MACE-MPA-0 (machine-learned potential) predicts that Cu substituting for Zn (site 2 of 2) in Cd2HgZn2S5 in R3m (1 in 8) has an energy of substitution of 1.30 eV.
PBEsol predicts that Se substituting for Sb in zinc-blende GaSb in F-43m (1 in 16) (remark: doubtful) has an energy of substitution of -0.03 eV.
PET-OMat-S (machine-learned potential) gives P substituting for Se (site 1 of 3) in Cd4Se3Te in P3m1 (under +2.4% of biaxial strain in the (0001) plane, 1 in 12) an energy of substitution of 1.60 eV.
PBEsol gives phosphorus incorporated on the oxygen sublattice (P(O)) in α-aluminum(III) oxide (substituted fraction x = 1/24) (remark: doubtful: it includes the strain energy of another functional's geometry) an energy of substitution of 10.31 eV.
PBEsol predicts that Rb substituting for Ba in cubic BaZrO3 in Pm-3m (1 in 8) has an energy of substitution of 4.25 eV.
r2SCAN+rVV10 gives Sb substituting for Zr in ZrTiS3Se in P3m1 (1 in 4) (remark: doubtful: it includes the strain energy of another functional's geometry) an energy of substitution of 5.17 eV.
MACE-MPA-0 (machine-learned potential) gives germanium incorporated on the boron sublattice (Ge(B)) in a sheet of boron nitride (substituted fraction x = 1/16) an energy of substitution of 4.07 eV.
PBEsol predicts that Pb substituting for In in In in Im-3m (1 in 32) has an energy of substitution of 0.11 eV.